Formula; Symmetry; Case; Functional; Remark; Result
Mn₂Cr₃FeO₈; R3̄m; neutral O monovacancy (V_O) (next to 3 Cr and 1 Mn), 28-atom host supercell, chemical potentials taken from the elemental phases; r2SCAN; -; formation energy 5.5 eV
Y₄SnPTe₂; P2/m; neutral Y antisite on the Sn site (Y_Sn), 32-atom host supercell, chemical potentials taken from the elemental phases; PBEsol; -; formation energy 3.9 eV
PbSn5Se6; C2/m; -; HSE06; doubtful: it includes the strain energy of another functional's geometry; formation energy -0.4 eV/atom
CdHg₄STe₄; Imm2; (0 1 0) slab, 11.3 Å thick layer; r2SCAN; -; surface energy 0.2 J/m2
CsTe; Pbam; Ba-on-Cs substitution (Ba_Cs), 12.5% Ba doping; r2SCAN; -; "net spin moment of the cell 1 μB; largest spin moment on one atom 0.158 μB"
CaPd₂Sn; P6₃/mmc; neutral native Ca interstitial (Caᵢ), 32-atom host supercell, chemical potentials taken from the elemental phases; r2SCAN; -; formation energy 0.4 eV
Sr₃Al₂Sn₂; Immm; (1 0 0) slab, 11.1 Å thick layer; HSE12s; -; work function 3.6 eV
Ti₂AgCu₃; P3m1; -; r2SCAN; -; "lattice constant a 2.726 Å; lattice constant c 13.34 Å; density 7.624 g/cm³; mean distance to the nearest neighbour 2.652 Å; shortest distance between two atoms 2.518 Å"
TiRh₆Al₅; Cmmm; neutral Al monovacancy (V_Al) (site 1 of 3), 36-atom host supercell, chemical potentials taken from the elemental phases; r2SCAN-L; doubtful: it includes the strain energy of another functional's geometry; formation energy 1.7 eV
TlSbP₂S₆; P2₁; Se-on-S substitution (Se_S) (site 4 of 6), 1 of 24 replaced; HSE06; doubtful: it includes the strain energy of another functional's geometry; substitution energy 0.2 eV
BaPd3Ga2; P6/mmm; Si substituting for Ga, 1 in 12; r2SCAN; -; density of states within about 0.4 eV of the Fermi level 0.351 states/eV per atom
Ru2Ni3Cu2; R3m; -; MACE-MPA-0 (machine-learned potential); -; bulk modulus 195 GPa